Simulation summary

Within r2SCAN on r2SCAN+rVV10 geometries, a surface O atom (bonded to 2 Si; 1.6 Å below the surface's top heavy atom; one of 14 alike) of a-SiO$_2$ with CH$_3$ bonded to surface Si at 4.1 groups/nm² (remark: one small patch, and a learned potential made the glass) is found to have a Bader charge on O in the ground state of -1.64 e, a net Bader charge of the core-ionized oxygen atom, core-hole charge included of -0.92 e and an initial-state O 1s CLS range over like atoms (max − min) of 0.63 eV. Within r2SCAN on r2SCAN+rVV10 geometries, an O atom (in OH; bonded to H, and to 2 Hf of the surface) of reacted H2O (split into OH (on Hf) and H (on O)) on bare monoclinic HfO2(001) (coverage 0.95 per nm²) (remark: the surface is metastable, as it has a lower form; other products may be lower) is found to have a Bader charge on O in the ground state of -1.29 e, a net Bader charge of the core-ionized oxygen atom, core-hole charge included of -0.97 e and a ΔN$_{Bader}$ of the adsorbate (core-hole state minus ground state, overestimates charge transfer) of 0.30. The carbon–carbon complex (C$_{Al}$–C$_{Al}$) in alpha-Al$_2$O$_3$ (in the q = +2 charge state) was studied in DFT-r2SCAN, where its 2-atom average of the O net atomic charge (Bader) at 1.4 Å from the defect center equals -1.34 e, its 2-atom average of the O net atomic charge (Bader) at 2.2 Å from the defect center equals -1.38 e, its 2-atom average of the O net atomic charge (Bader) at 2.8 Å from the defect center equals -1.39 e, its 2-atom average of the O net atomic charge (Bader) at 3.0 Å from the defect center equals -1.64 e, its 2-atom average of the O net atomic charge (Bader) at 3.4 Å from the defect center equals -1.67 e and its 2-atom average of the O net atomic charge (Bader) at 3.9 Å from the defect center equals -1.67 e.